Computed values

orthorhombic C3 Pb3 Si2 [Fmm2, orthorhombic] / TM / volume: 19.2 Å³/atom